First-principles data

At the r2SCAN level, monoclinic Ru2Y2Zn3 (space group C2/m, No. 12) shows a N(E_F) of 0.66 per eV per atom.

At the r²SCAN+rVV10 level, rhombohedral BrFINp (space group R3m, No. 160) shows a magnetisation μ_0M of 0.42 T.

According to r2SCAN, orthorhombic Ca2O4Pd (space group Pbam, No. 55) has a b-axis hole effective mass of 1.6 m_e, an effective hole mass along the crystallographic c axis of 2.3 m_e and a m_h* along a of 2.6 m_e.

According to r²SCAN+rVV10, Cs2RbTlO3 (space group C2/m) has an effective electron mass at 15° to the [101] direction of 0.43 m_e, an effective electron mass in the b direction of 0.48 m_e and an effective electron mass at 8° to the [10−1] direction of 0.64 m_e.

According to r²SCAN+SOC, tetragonal Mn3RhSc2Si4 (space group P-4m2, No. 115) has an orbital contribution to the Rh magnetic moment with spins oriented along the c axis of -0.008 μB and an orbital magnetic moment of rhodium with spins along the a axis of 0.011 μB.

According to r²SCAN+rVV10, triclinic C12H11I2N2ORh (space group P-1, No. 2) has an average N Bader charge of -1.28 e, an average H Bader charge of 0.08 e, an average Rh Bader charge of 0.82 e, an average C Bader charge of 0.24 e, an average O Bader charge of -1.20 e and an average I Bader charge of -0.44 e.

According to r2SCAN, monoclinic CaP4 (space group P2_1/c, No. 14) has a bulk modulus B of 53 GPa.

According to r²SCAN+U, Ca3Fe3(AsO4)4 (space group P21/c) has an effective electron mass in the b direction of 0.49 m_e, a conduction-band effective mass 22° off the bc-plane normal of 0.51 m_e and an electron effective mass along [10−1] of 0.54 m_e.

At the r²SCAN+rVV10 level, rhombohedral LaScSe6Y2 (space group R3, No. 146) shows a 5d orbital population per La atom (occupied states) of 1.7, a 4f orbital population per La atom (occupied states) of 0.2, a DOS-weighted average of E − E_VBM over occupied La 4f states of -1.10 eV, a 4d orbital population per Y atom (occupied states) of 1.7, a 3d orbital population per Sc atom (occupied states) of 1.5 and a 4p orbital population per Se atom (occupied states) of 4.7.

According to r²SCAN+rVV10, triclinic AlBa2Se5Y (space group P-1, No. 2) has a hole eff. mass (5° from ab-plane normal) of 0.37 m_e, a hole effective mass m_h* at 21° from the b* axis of 2.1 m_e and a hole effective mass m_h* at 8° from [100] of 2.4 m_e.

According to r2SCAN, tetragonal Ag3Pd4Zn (space group I4/mmm, No. 139) has a formation energy from the elements of -0.20 eV per atom.

According to r2SCAN, tetragonal Cu4Si (space group I4/m, No. 87) has an electric field gradient V_zz at Cu of 1.92 ×10²¹ V/m², an EFG asymmetry parameter η at the Cu site of 0.36, a magnitude of the Cu quadrupole coupling constant of 10.2 MHz, a highest nuclear quadrupole resonance frequency of copper of 5.22 MHz, an electric field gradient V_zz at Si of 0.64 ×10²¹ V/m² and an EFG asymmetry parameter η at the Si site of 0.00.

At the r2SCAN level, orthorhombic MgRhZn (space group Amm2, No. 38) shows an unscreened Drude plasma energy of 4.88 eV, a smallest principal Drude plasma energy ħω_p of 3.95 eV, an energy of the lowest plasmon mode of 14.64 eV, a Q_LSP (−ε′/ε″) at 633 nm of 0.28, a percentage of solar radiation absorbed by an opaque slab of 41 % and a daylight transmission at 10 nm thickness of 29 %.

At the r2SCAN level, hexagonal Ag4InSc (space group P6/mmm, No. 191) shows an electric field gradient V_zz at Sc of -2.58 ×10²¹ V/m², an EFG asymmetry parameter η at the Sc site of 0.00, a magnitude of the Sc quadrupole coupling constant of 13.7 MHz, a highest nuclear quadrupole resonance frequency of scandium of 2.94 MHz, an electric field gradient V_zz at Ag of 4.04 ×10²¹ V/m² and an EFG asymmetry parameter η at the Ag site of 0.00.

At the r2SCAN level, La2ScTiS6 (space group P21/c) shows an elastic stiffness constant C11 of 102 GPa, an elastic stiffness constant C12 of 67.0 GPa, an elastic stiffness constant C13 of 50.5 GPa, an elastic stiffness constant C22 of 141 GPa, an elastic stiffness constant C23 of 59.6 GPa and an elastic stiffness constant C33 of 144 GPa.

According to r²SCAN+rVV10, rhombohedral Ba8Pt3Rh (space group R-3m, No. 166) has a rigidity modulus of 6.8 GPa, a Young's modulus (Y) of 17.7 GPa, a Poisson's ratio ν of 0.30, a ρ of 5.68 g cm⁻³, a bulk modulus B of 13.1 GPa and a universal anisotropy index A^U of 1.8.

According to r2SCAN, tetragonal CrFeMn2N (space group P4/mmm, No. 123) has a formation energy from the elements of -0.21 eV per atom.

According to r2SCAN, HoOs2 (space group P63/mmc) has a first-neighbor distance r(Os–Os) of 2.55 angstrom and a Ho–Os nearest-neighbor distance of 3.09 angstrom.

According to r2SCAN, tetragonal CuGa6La (space group P4/mmm, No. 123) has a bulk modulus B of 83 GPa.

According to r²SCAN+rVV10, orthorhombic CdMnTe3Zn (space group Imm2, No. 44) has a formation energy from the elements of -0.52 eV per atom.

According to HSE06, orthorhombic La2O4SeSi (space group Pbcm, No. 57) has a calculated E_gap of 3.75 eV.

According to r2SCAN, orthorhombic Al5NbRu6 (space group Immm, No. 71) has an imaginary part of the interband dielectric function at 3 eV of 19 and an imaginary part of the interband dielectric function at 5 eV of 8.6.

According to r2SCAN, Rh2SnSb (space group Pmn21) has a mean Bader atomic volume of rhodium of 18.3 Å3, a mean Bader atomic volume of tin of 18.0 Å3 and a mean Bader atomic volume of antimony of 19.4 Å3.

At the r²SCAN+rVV10 level, orthorhombic Bi2S2Se (space group Immm, No. 71) shows a ΔE_hull of 81 meV atom⁻¹, a cohesive energy of 3.16 eV per atom, a ρ of 6.33 g cm⁻³ and an energy of formation including the spin-orbit interaction of -0.243 eV per atom.